{"formula": "trigonal GeSb4Se7", "sg": "P-3m1, No. 164", "xc": "r2SCAN+rVV10", "mass density [g/cm^3]": 5.85, "decomposition energy (negative if stable) [meV atom⁻¹]": 25, "atomisation energy per atom [eV/atom]": 3.10}
{"formula": "hexagonal Sc5Ir19P12 (scandium iridium phosphide)", "sg": "P-62m, No. 189", "xc": "r²SCAN", "mass density [g/cm^3]": 13.31, "decomposition energy (negative if stable) [meV atom⁻¹]": 40, "atomisation energy per atom [eV/atom]": 6.27, "electronic DOS g(E_F) [per eV per atom]": 0.38}
{"formula": "orthorhombic FeGe (iron germanide)", "sg": "Pnma, No. 62", "xc": "r²SCAN", "mass density [g/cm^3]": 7.72, "decomposition energy (negative if stable) [meV atom⁻¹]": 113, "atomisation energy per atom [eV/atom]": 4.21, "electronic DOS g(E_F) [per eV per atom]": 0.33}
{"formula": "orthorhombic CaPd5P2 (calcium palladium phosphide)", "sg": "Immm, No. 71", "xc": "r²SCAN", "mass density [g/cm^3]": 8.01, "decomposition energy (negative if stable) [meV atom⁻¹]": 47, "atomisation energy per atom [eV/atom]": 4.39, "electronic DOS g(E_F) [per eV per atom]": 0.61}
{"formula": "Ti3SnO8", "sg": "Cmmm", "xc": "r2SCAN+rVV10", "mass density [g/cm^3]": 5.02, "decomposition energy (negative if stable) [meV atom⁻¹]": 31, "atomisation energy per atom [eV/atom]": 6.41}
{"formula": "cubic Pt-Al compound Pt3Al", "sg": "Pm-3m, No. 221", "xc": "r²SCAN", "mass density [g/cm^3]": 17.28, "decomposition energy (negative if stable) [meV atom⁻¹]": 17, "atomisation energy per atom [eV/atom]": 5.88, "electronic DOS g(E_F) [per eV per atom]": 0.69, "observed": "Pt3Al (phase not stated): density 17.453 g/cm³ (X-ray)"}
{"formula": "ZrAgZn", "sg": "P63/mmc", "xc": "r²SCAN", "mass density [g/cm^3]": 8.30, "decomposition energy (negative if stable) [meV atom⁻¹]": 40, "atomisation energy per atom [eV/atom]": 3.52, "electronic DOS g(E_F) [per eV per atom]": 0.46}
{"formula": "BiScO3", "sg": "R3c", "xc": "r2SCAN+rVV10", "mass density [g/cm^3]": 7.41, "decomposition energy (negative if stable) [meV atom⁻¹]": 20, "atomisation energy per atom [eV/atom]": 5.65}
{"formula": "Pd3Te4", "sg": "C2/m", "xc": "r2SCAN+rVV10", "mass density [g/cm^3]": 8.47, "decomposition energy (negative if stable) [meV atom⁻¹]": 12, "atomisation energy per atom [eV/atom]": 3.69, "electronic DOS g(E_F) [per eV per atom]": 0.43}
{"formula": "Ca3Ga2Si3O12", "sg": "Ia-3d", "xc": "r2SCAN+rVV10", "mass density [g/cm^3]": 4.17, "decomposition energy (negative if stable) [meV atom⁻¹]": -34, "atomisation energy per atom [eV/atom]": 6.13}
{"formula": "orthorhombic Y-Rh-Al compound Y2Rh3Al9", "sg": "Cmcm, No. 63", "xc": "r²SCAN", "mass density [g/cm^3]": 5.23, "decomposition energy (negative if stable) [meV atom⁻¹]": -101, "atomisation energy per atom [eV/atom]": 4.96, "electronic DOS g(E_F) [per eV per atom]": 0.33}
{"formula": "tetragonal InSn2I5 (indium tin iodide)", "sg": "I4/mcm, No. 140", "xc": "r2SCAN+rVV10", "mass density [g/cm^3]": 5.57, "decomposition energy (negative if stable) [meV atom⁻¹]": 13, "atomisation energy per atom [eV/atom]": 2.59}
{"formula": "monoclinic Cu8Nb8O23 (copper niobium oxide)", "sg": "Pm, No. 6", "case": "nonmagnetic calculation", "xc": "r²SCAN", "mass density [g/cm^3]": 4.89, "atomisation energy per atom [eV/atom]": 5.87}
{"formula": "Ba4SbCl5", "sg": "Immm", "xc": "r²SCAN", "mass density [g/cm^3]": 3.68, "decomposition energy (negative if stable) [meV atom⁻¹]": 55, "atomisation energy per atom [eV/atom]": 4.22}
{"formula": "orthorhombic TeF4", "sg": "P2_12_12_1, No. 19", "xc": "r2SCAN+D4", "mass density [g/cm^3]": 4.59, "decomposition energy (negative if stable) [meV atom⁻¹]": -193, "observed": "density 4.22 g/cm³ (orthorhombic, single crystal, pycnometry)"}
{"formula": "orthorhombic BaHgSe2 (barium mercury selenide)", "sg": "Pmc2_1, No. 26", "xc": "r²SCAN", "mass density [g/cm^3]": 6.47, "decomposition energy (negative if stable) [meV atom⁻¹]": -24, "atomisation energy per atom [eV/atom]": 3.25}
{"formula": "monoclinic Cu2HgSiSeS3", "sg": "Cm, No. 8", "xc": "r²SCAN", "mass density [g/cm^3]": 5.52, "decomposition energy (negative if stable) [meV atom⁻¹]": 30, "atomisation energy per atom [eV/atom]": 3.49}
{"formula": "KLuSe2", "sg": "R-3m", "xc": "r²SCAN", "mass density [g/cm^3]": 5.53, "decomposition energy (negative if stable) [meV atom⁻¹]": -168, "atomisation energy per atom [eV/atom]": 4.54}
{"formula": "rhombohedral K2Ta4O11 (potassium tantalum oxide)", "sg": "R-3c, No. 167", "xc": "r²SCAN", "mass density [g/cm^3]": 7.71, "decomposition energy (negative if stable) [meV atom⁻¹]": -16, "atomisation energy per atom [eV/atom]": 6.83}
{"formula": "rhombohedral Cd28Zn7O32(CO3)", "sg": "R3, No. 146", "case": "nonmagnetic calculation", "xc": "r²SCAN", "mass density [g/cm^3]": 6.33, "atomisation energy per atom [eV/atom]": 3.24, "electronic DOS g(E_F) [per eV per atom]": 0.064}
{"formula": "rhombohedral Gd15YCu16O48 (gadolinium yttrium copper oxide)", "sg": "R3, No. 146", "xc": "HSE", "mass density [g/cm^3]": 8.12, "decomposition energy (negative if stable) [meV atom⁻¹]": 125}
{"formula": "tetragonal Li2CaSiO4", "sg": "I-42m, No. 121", "xc": "r²SCAN", "mass density [g/cm^3]": 2.97, "decomposition energy (negative if stable) [meV atom⁻¹]": -19, "atomisation energy per atom [eV/atom]": 5.57}
{"formula": "1T-TiSe2", "sg": "P-3m1, No. 164", "xc": "r2SCAN+rVV10", "mass density [g/cm^3]": 5.17, "decomposition energy (negative if stable) [meV atom⁻¹]": -41, "atomisation energy per atom [eV/atom]": 4.74, "electronic DOS g(E_F) [per eV per atom]": 0.18, "observed": "density 5.26 g/cm³ (hexagonal), cohesive energy 4.49 eV per atom (heats of formation)"}
{"formula": "orthorhombic ordered TbGe0.25Si0.75", "sg": "Pmm2, No. 25", "xc": "r²SCAN", "mass density [g/cm^3]": 7.45, "decomposition energy (negative if stable) [meV atom⁻¹]": 6, "electronic DOS g(E_F) [per eV per atom]": 0.48}
{"formula": "monoclinic Cu16Mg7VO32 (copper magnesium vanadium oxide)", "sg": "Cm, No. 8", "xc": "r2SCAN+U", "mass density [g/cm^3]": 4.65, "decomposition energy (negative if stable) [meV atom⁻¹]": 133, "electronic DOS g(E_F) [per eV per atom]": 0.11}
{"formula": "triclinic Zn16Si16Sb31N", "sg": "P1, No. 1", "case": "nonmagnetic calculation", "xc": "HSEsol", "mass density [g/cm^3]": 5.22}
{"formula": "NaCu2NbS4", "sg": "Ama2", "xc": "r²SCAN", "mass density [g/cm^3]": 3.22, "decomposition energy (negative if stable) [meV atom⁻¹]": 24, "atomisation energy per atom [eV/atom]": 4.28}
{"formula": "orthorhombic Sr-Ag-In compound Sr2Ag5In3", "sg": "Ibam, No. 72", "xc": "r²SCAN", "mass density [g/cm^3]": 7.10, "decomposition energy (negative if stable) [meV atom⁻¹]": 43, "atomisation energy per atom [eV/atom]": 2.80, "electronic DOS g(E_F) [per eV per atom]": 0.44}
{"formula": "tetragonal Cs3LaI6 (cesium lanthanum iodide)", "sg": "P4_2/m, No. 84", "xc": "r²SCAN", "mass density [g/cm^3]": 4.25, "decomposition energy (negative if stable) [meV atom⁻¹]": -27, "atomisation energy per atom [eV/atom]": 3.17}
{"formula": "cubic Pb31VSe32 (lead vanadium selenide)", "sg": "Pm-3m, No. 221", "xc": "DFT-LDA", "mass density [g/cm^3]": 8.57, "decomposition energy (negative if stable) [meV atom⁻¹]": 30, "electronic DOS g(E_F) [per eV per atom]": 0.19}
{"formula": "WC-type HfS", "xc": "r2SCAN+rVV10", "mass density [g/cm^3]": 10.30, "decomposition energy (negative if stable) [meV atom⁻¹]": -175, "atomisation energy per atom [eV/atom]": 6.62, "electronic DOS g(E_F) [per eV per atom]": 0.06}
{"formula": "tetragonal Sc4GeS3", "sg": "I4/mmm, No. 139", "xc": "r²SCAN", "mass density [g/cm^3]": 3.90, "decomposition energy (negative if stable) [meV atom⁻¹]": -6, "atomisation energy per atom [eV/atom]": 5.46, "electronic DOS g(E_F) [per eV per atom]": 0.37}